Calculations on orthorhombic Rb2Ag2TiSe4 (space group C222) with rMS-RPBEl yield an average electron effective mass of 1.08 m₀. Calculations on hexagonal CsBaCO3F (space group P-6m2) with LDA yield an average electron effective mass of 0.52 m₀. Calculations on BaCa2I6 (space group R-3m) with r2SCAN+rVV10 yield an average electron effective mass of 0.89 m₀. With TASK, we obtain for rhombohedral In2Al3As4Sb (space group R3m) an average electron effective mass of 0.11 m₀. With PBEsol, we obtain for triclinic Cd6S2Te3Se (space group P1) an average electron effective mass of 0.06 m₀. With r2SCAN, we obtain for hexagonal HgInSe (space group P-6m2) an average electron effective mass of 0.57 m₀. Calculations on rhombohedral KLuIn2Br6 (space group R3) with HSE06 yield an average electron effective mass of 1.03 m₀. With r2SCAN+D3(BJ)-ATM, we obtain for monoclinic Y4N2BrCl5 (space group Cm) an average electron effective mass of 1.38 m₀.